Simulation summary

compound & system & method & remark & result \\
\hline
bare Ge(100), with buckled dimers (p(2×2)) & band of the rock of CH2 bonded to C and N (mixed with the rock of CH3 bonded to C; the lower in wavenumber of 2 such; 4 modes per cell) at the reacting site after the step Hf(NEtMe)4 → Hf(NEtMe)3* + NEtMe*, 1.3 nm² cell & r2SCAN+rVV10 & the product may have lower forms & lower end of the band's harmonic frequency range 782 cm-1; highest harmonic normal-mode frequency within the band 803 cm-1 \\
pristine Cu(100) slab & band of the umbrella of CH3 bonded to Si (3 modes per cell) at the reacting site after the step SiMe3(NMe2) → SiMe3* + NMe2*, cell area 1.0 nm² & r2SCAN+rVV10 & such values missed their lab check in r2SCAN+rVV10; the product may have lower forms & lower end of the band's harmonic frequency range 1233 cm-1; highest harmonic normal-mode frequency within the band 1254 cm-1 \\
pristine Mo(110) slab & band of the wag of H bonded to B and Mo (2 modes per cell) at the reacting site after the step BH3 → BH2* + H*, cell area 1.1 nm² & r2SCAN+rVV10 & such values missed their lab check in r2SCAN+rVV10; the product may have lower forms & lower end of the band's harmonic frequency range 423 cm-1; highest harmonic normal-mode frequency within the band 442 cm-1 \\
a-HfO$_{2}$ terminated by OH at an areal density of 6.7 nm⁻² & band of the bend of OH bonded to two Hf (the 4th highest in wavenumber of 6 such; 2 modes per cell), cell area 1.2 nm² & r2SCAN+rVV10 & such values missed their lab check in r2SCAN+rVV10; one small patch, and a learned potential made the glass & lower end of the band's harmonic frequency range 719 cm-1; highest harmonic normal-mode frequency within the band 739 cm-1; harmonic frequency (E ⊥ surface) 723 cm-1; ω$_{harm}$ (E ∥ surface) 737 cm-1 \\